DFT results

| Crystal | Space group | Functional | Remark | Formation energy [eV per atom] |
|---|---|---|---|---|
| TaPdIn | Cmcm | AM05 | doubtful: it includes the strain energy of another functional's geometry | -0.17 |
| ordered CdS0.25Se0.25Te0.5 | I-42m | HSE | - | -0.66 |
| CdZn2Se2Te | P3m1 | rMS-RPBEl | - | -0.48 |
| In2B2AsP3 | P3m1 | rSCAN | doubtful: it includes the strain energy of another functional's geometry | 0.05 |
| ordered In0.5Al0.5Sb | R3m | HSE | - | -0.24 |
| CoNiAg | I4mm | RPA@PBEsol | doubtful: it includes the strain energy of another functional's geometry | 0.18 |
| ordered In0.5Al1.5NP | P3m1 | DFT-LDA | doubtful: it includes the strain energy of another functional's geometry | -0.57 |
| LuLaC2 | R-3m | MS0 | doubtful: it includes the strain energy of another functional's geometry | 0.22 |